Computed values

With r²SCAN, we obtain for orthorhombic Ba2MgInZn2Ga4 (C222) (-1.5% biaxial strain in the (001) plane, other dimensions held) (remark: doubtful) a mean density of states in a window of roughly ±0.2 eV centred on EF of 0.398 states/eV per atom.
With HISS, we obtain for tetragonal ZrAu (P4/nmm) a mean density of states in a window of roughly ±0.2 eV centred on EF of 0.410 states/eV per atom and an average electron speed at the Fermi level of 5.500 10⁵ m/s.
Calculations on NbS (P-6m2) with HSE yield a mean density of states in a window of roughly ±0.2 eV centred on EF of 0.513 states/eV per atom and an average electron speed at the Fermi level of 6.783 10⁵ m/s.
With N12, we obtain for AlB2-type VB2 (P6/mmm) (+3% uniaxial strain along [0001]) a mean density of states in a window of roughly ±0.2 eV centred on EF of 0.461 states/eV per atom, an average electron speed at the Fermi level of 4.335 10⁵ m/s, an E(ε) − E(0) of 10.52 meV/atom and an axial stress under uniaxial loading (tensile positive) of 14.51 GPa.